Simulation summary

(010)-oriented Al2Si2O7 surface (space group P2_1/c, no. 14), thickness t = 9.3 Å by HSE06 => γ_surf 1.12 J/m²
NiAlP (space group F-43m), (110) surface, 3.8 Å film by MACE-MPA-0 (machine-learned potential) => γ_surf 1.06 J/m²
(010)-oriented double perovskite Sr2YSbO6 surface, thickness t = 8.8 Å by MACE-MPA-0 (machine-learned potential) => γ_surf 1.16 J/m²
(11-20)-oriented Sc4PtAu2Zn surface (space group R-3m, no. 166), thickness t = 4.7 Å by PET-OMat-S (machine-learned potential) => γ_surf 1.07 J/m²
(311)-oriented PtIn2 surface (space group Fm-3m, no. 225), thickness t = 5.8 Å by PBEsol => γ_surf 1.21 J/m²
(001)-oriented Hf3Ni2Zn9 surface (space group Immm, no. 71), thickness t = 10.9 Å by PBEsol => γ_surf 1.59 J/m²
(110)-oriented Ir5InGa4 surface (space group P4/mmm, no. 123), thickness t = 8.5 Å by PBEsol => γ_surf 1.63 J/m²
(11-20)-oriented SnGe4Se4Te surface (space group R3m, no. 160), thickness t = 6.0 Å by HISS (remark: doubtful: it includes the strain energy of another functional's geometry) => γ_surf 0.32 J/m²
(110)-oriented HfPdNi surface (space group I4mm, no. 107), thickness t = 6.9 Å by r2SCAN => γ_surf 1.72 J/m²
MgPtPdGe (space group F-43m), (110) surface, 4.4 Å film by PET-OMAD-S (machine-learned potential) => γ_surf 0.74 J/m²
(11-20)-oriented PdAu2 surface (space group R-3m, no. 166), thickness t = 7.1 Å by PET-MAD-S 1.6 (machine-learned potential) => γ_surf 1.31 J/m²
PdNiAuIn2 (space group P3m1), (11-20) surface, 8.7 Å film by HSE06 (remark: doubtful: it includes the strain energy of another functional's geometry) => γ_surf 1.01 J/m²
Ca3Zn2Si4 (space group C2/m), (010) surface, 6.1 Å film by PBEsol (remark: doubtful: the cell's symmetry or starting geometry may have kept it from a lower structure) => γ_surf 1.14 J/m²
(11-20)-oriented Ba2SrZn2Ga2 surface (space group R-3m, no. 166), thickness t = 9.0 Å by r2SCAN => γ_surf 0.63 J/m²
(100)-oriented Y4N3 surface (space group I4/mmm, no. 139), thickness t = 12.2 Å by SOGGA (remark: doubtful: it includes the strain energy of another functional's geometry) => γ_surf 1.11 J/m²
(100)-oriented Cu3In surface (space group I4/mmm, no. 139), thickness t = 5.7 Å by PBEsol => γ_surf 1.37 J/m²
(001)-oriented Nb2Pt3 surface (space group Immm, no. 71), thickness t = 7.1 Å by r2SCAN => γ_surf 2.58 J/m²
(11-20)-oriented Sr3NBi surface (space group P6_3/mmc, no. 194), thickness t = 14.5 Å by r2SCAN => γ_surf 0.70 J/m²
Al5P2AsSb2 (space group Imm2), (100) surface, 6.1 Å film by MS2 (remark: doubtful: it includes the strain energy of another functional's geometry) => γ_surf 0.85 J/m²
(10-10)-oriented Sr2Mg6Sn3 surface (space group P-62m, no. 189), thickness t = 14.9 Å by PET-MAD-S 1.6 (machine-learned potential) => γ_surf 0.63 J/m²
Ta2MoCo (space group P4/mmm), (110) surface, 4.5 Å film by SG4 (remark: doubtful: it includes the strain energy of another functional's geometry) => γ_surf 2.68 J/m²
(001)-oriented WPt8 surface (space group I4/mmm, no. 139), thickness t = 7.8 Å by HSE06 (remark: doubtful: it includes the strain energy of another functional's geometry) => γ_surf 2.32 J/m²
(10-10)-oriented Hf2Si surface (space group P-62m, no. 189), thickness t = 12.5 Å by HSEsol (remark: doubtful: it includes the strain energy of another functional's geometry) => γ_surf 2.45 J/m²
(110)-oriented ZrPbO4 surface (space group I4_1/a, no. 88), thickness t = 7.4 Å by r2SCAN => γ_surf 1.13 J/m²